Computed values

With HSE12s, we obtain for cubic Fe$_2$AlSi (#225) a density of states within about 0.4 eV of the Fermi level of 0.273 states/eV per atom.